Calculated properties

r²SCAN+rVV10 run on amorphous SiO2 with a surface OH density of 4.1 nm⁻², band of the Si-O stretch of O bonded to Hf and Si (mixed with the symmetric Hf-O stretch of O bonded to Hf and Si; the highest in wavenumber of 3 such; one mode per cell) at the reacting site after the step O-H* + (O)2HfCl2* → (O)3HfCl* + HCl (earlier: HfCl4 binds at O-H and loses Cl as HCl, then the grafted group loses Cl as HCl to another O-H), 1.5 nm² surface cell (remark: not checked against measurements; one small patch, and a learned potential made the glass; the product may have lower forms) finished: infrared band strength per cell for out-of-plane polarisation = 380 km/mol
rev-vdW-DF2 run on α-Al2O3(0001) (hydroxylated, bridging OH: 15.3 nm⁻²), band of the O-H stretch of OH bonded to two Al (the higher in wavenumber of 2 such; 3 modes per cell) at the reacting site before the step O-H* + Si(nPr)Cl3 → O-Si(nPr)Cl2* + HCl, 1.4 nm² surface cell (remark: not checked against measurements) finished: infrared band strength per cell for out-of-plane polarisation = 30 km/mol